At the HSE06-D3(BJ)//r2SCAN+rVV10 level, the reaction Cl* + SiMe3(NMe2) → NMe2* + SiMe3Cl (SiMe3(NMe2) = (dimethylamino)trimethylsilane) on Si(100)-(2×1):Cl with one Cl per dimer atom (lateral cell area: 1.18 nm²) (remark: r2SCAN+rVV10 missed its lab check on barriers; a higher saddle may lie on the way) shows an E_a from the adsorbed state of 1.85 eV and an E_TS relative to the separated reactants of 1.36 eV.
At the ωB97M-V//r2SCAN+rVV10 level, the reaction MoOCl3* + H2 → MoHCl3(OH)* on methylated amorphous SiO2 model of SiOCH (2.8 × 10¹⁴ Si-CH3/cm², 1.4 × 10¹⁴ OH/cm²) following chemisorption by O-H* + MoOCl4 → O-MoOCl3* + HCl (lateral cell area: 1.45 nm²) (remark: not checked against measurements; one patch of a glass that a learned potential made; the reference surface relaxed to a lower form; the slab may have a lower form) shows an E_a from the adsorbed state of 2.26 eV, an E_TS relative to the separated reactants of 2.17 eV and a ΔE, separated reactants → adsorbed products, annealed surface of 0.57 eV.
At the rev-vdW-DF2//r2SCAN+rVV10 level, the etch step (*Si)2GeF2 → the surface without it + GeF2(g) (GeF2 leaving; once the site has reacted with 1 F2) on Si0.5Ge0.5(100)-(2×1) surface, each dimer atom capped by one F (initial first coordination shell of one Ge: F at 1.72, 1.77 Å and Si at 2.39, 2.40 Å, in-plane cell area 1.22 nm²) (remark: r2SCAN+rVV10 missed its lab check on barriers; one random arrangement of the alloy) shows an activation barrier of 1.74 eV, a reverse barrier from an intermediate of 1.59 eV and an overall barrier including desorption (largest rise from any state to a later one) of 1.79 eV.